Formula; Space group; Theory; Remark; ΔE_f [eV atom⁻¹]; experimental value
Mg3HgZn2O6; Cm; MACE-MPA-0 (machine-learned potential); -; -1.9; -
cubic perovskite AlO₃Y; -; DFT-PBE; -; -3.2; AlO3Y (perovskite, Pnma): formation enthalpy -1813.4 kJ/mol (298 K)
hexagonal MoSSe; P6₃mc; DFT-PBEsol; doubtful: it includes the strain energy of another functional's geometry; -0.8; -
Ho2MnSi3; P6/mmm; DFT-PBE; -; -0.6; -
monoclinic HfO₆Sr₂Zr; C2/m; DFT (r2SCAN); -; -3.7; -
chalcopyrite AgGaSe₂; -; DFT-PBEsol; -; -0.4; formation enthalpy -239.4 kJ/mol (298 K, EMF)
cubic MgO₈V₄; F-43m; DFT-PBE; -; -2.3; -
Fe5Co2Pd2Ni; Amm2; MACE-MPA-0 (machine-learned potential); -; 0.0; -
orthorhombic HfO₄Zr; Pmmn; revTPSS; doubtful: it includes the strain energy of another functional's geometry; -3.5; -
cubic CoCuW₆; Pm-3; MACE-MPA-0 (machine-learned potential); -; 0.2; -
PdCo3; Cmmm; DFT-PBEsol; -; 0.1; -
tetragonal K₂La₂O₁₀Si₃; I4/mmm; DFT-PBEsol; -; -2.8; -
monoclinic Ba₂O₆PbRu; C2/m; MACE-MPA-0 (machine-learned potential); -; -1.8; -
trigonal HfSSe; P3m1; PBE+D3(BJ); -; -1.5; -
orthorhombic AlAsPSb; Pmn2₁; DFT-PBEsol; -; 0.0; -
GaAlN2; Pmn21; MACE-MPA-0+D3(BJ) (machine-learned potential); -; -1.1; -
SnMoSe2Te2; P-6m2; optB88-vdW; -; -0.2; -
orthorhombic Al₈As₆PSb; Pmm2; PBE+D3(BJ); doubtful: it includes the strain energy of another functional's geometry; -0.4; -
tetragonal HfN₃NbZr; I4mm; SevenNet-l3i5 (machine-learned potential); -; -1.5; -
PbCdS2; Cm; r2SCAN+rVV10; doubtful: it includes the strain energy of another functional's geometry; -0.6; -
trigonal C₈Si₇Sn; P3m1; DFT (LDA); doubtful: it includes the strain energy of another functional's geometry; -0.1; -
GaInB2N4; P3m1; rev-vdW-DF2; -; 0.0; -
tetragonal N₅Ti₄Zr; I4/mmm; DFT (r2SCAN); doubtful: it includes the strain energy of another functional's geometry; -1.9; -
trigonal BiGaGe₂S₅; P3m1; DFT (LDA); doubtful: it includes the strain energy of another functional's geometry; -0.4; -
trigonal Se₂Te₂WZr; P3m1; rev-vdW-DF2; -; -0.6; -
orthorhombic Ge₇Si; Pmm2; r2SCAN+SOC; doubtful: it includes the strain energy of another functional's geometry; 0.0; -
trigonal ReS₇TeW₃; P3m1; r2SCAN+rVV10; doubtful: it includes the strain energy of another functional's geometry; -0.7; -
rhombohedral HfN₄Nb₃; R-3m; PET-OMAD-S (machine-learned potential); -; -1.4; -
hexagonal CoCu₃; P6₃/mmc; DFT (r2SCAN); -; 0.2; -
Ni2CuPb; P3m1; PET-OMat-S (machine-learned potential); -; 0.2; -
orthorhombic TiV; Cmmm; SevenNet-l3i5 (machine-learned potential); -; 0.1; -
tetragonal AsBaCa; I4/mmm; DFT-PBEsol; doubtful: it includes the strain energy of another functional's geometry; -0.8; -